First-principles data

* monoclinic RhZn2Ga (P2_1/m), (010) slab, thickness t = 8.3 Å: DFT-PBEsol electronic density of states near the Fermi level (within about 0.2 eV) 0.476 states/eV per atom
* tetragonal W2RuNi (P4/mmm): hybrid DFT (HSE06) electronic density of states near the Fermi level (within about 0.4 eV) 0.421 states/eV per atom
* β-B3Si: WC (remark: doubtful: it includes the strain energy of another functional's geometry) formation energy -0.04 eV atom⁻¹
* orthorhombic Zr6FeCo5 (Cmmm), (010) slab, thickness t = 20.0 Å: DFT (r2SCAN) surface energy 2.00 J/m²
* monoclinic Ca4PdIn (C2/c), (001) slab, thickness t = 11.2 Å: DFT-PBEsol electronic density of states near the Fermi level (within about 0.2 eV) 0.657 states/eV per atom
* triclinic In2PSb (P1), Ge(Sb) (site 2 of 2), substituted fraction x = 1/9: r2SCAN+SOC (remark: doubtful: it includes the strain energy of another functional's geometry) substitutional energy 0.94 eV
* trigonal zinc(II) sulfide (P3m1), As(Zn) (site 1 of 8), substituted fraction x = 1/24: DFT (r2SCAN) computed largest energy gap near the Fermi level 1.320 eV, computed E_gap (HOMO-LUMO) 0.000 eV; vs lab value: undoped ZnS (zincblende, F-43m): band gap 3.8 eV (direct)
* trigonal RaAs2O6 (P-31m): PET-MAD-S 1.6 (machine-learned potential) C44 46.29 GPa, ν_VRH 0.280, isotropic aggregate VP 5.370 km/s, transverse sound velocity vt of the polycrystalline aggregate 2.966 km/s, θD from the mean sound velocity 408.2 K